Calculated properties

Ni2SnSe3 (space group R-3m) | r²SCAN+rVV10 | avg. Bader vol. (Ni): 11.4 Å^3 | avg. Bader vol. (Sn): 23.4 Å^3 | avg. Bader vol. (Se): 23.1 Å^3
Mg2HfSnN4 (space group P2/m) | r2SCAN meta-GGA | avg. Bader vol. (Mg): 4.9 Å^3 | avg. Bader vol. (Hf): 10.1 Å^3 | avg. Bader vol. (Sn): 10.9 Å^3 | avg. Bader vol. (N): 14.8 Å^3
Co2MnIn (space group P4/mmm) | r2SCAN meta-GGA | avg. Bader vol. (Co): 13.3 Å^3 | avg. Bader vol. (Mn): 11.3 Å^3 | avg. Bader vol. (In): 16.0 Å^3
Au5Si (space group Cm) | r2SCAN meta-GGA | avg. Bader vol. (Au): 18.9 Å^3 | avg. Bader vol. (Si): 10.9 Å^3
Ca3CuIrO6 (space group C2/c) | r2SCAN meta-GGA | avg. Bader vol. (Ca): 11.6 Å^3 | avg. Bader vol. (Cu): 11.2 Å^3 | avg. Bader vol. (Ir): 11.5 Å^3 | avg. Bader vol. (O): 12.9 Å^3
CsLaSnBr6 (space group P312) | r²SCAN+rVV10 | avg. Bader vol. (Cs): 40.9 Å^3 | avg. Bader vol. (La): 22.0 Å^3 | avg. Bader vol. (Sn): 23.6 Å^3 | avg. Bader vol. (Br): 44.5 Å^3
Zr3Pd12In (space group P4/mmm) | r2SCAN meta-GGA | avg. Bader vol. (Zr): 12.4 Å^3 | avg. Bader vol. (Pd): 17.0 Å^3 | avg. Bader vol. (In): 14.9 Å^3
Mg3Rh3In (space group R-3m) | r2SCAN meta-GGA | avg. Bader vol. (Mg): 6.1 Å^3 | avg. Bader vol. (Rh): 27.3 Å^3 | avg. Bader vol. (In): 19.8 Å^3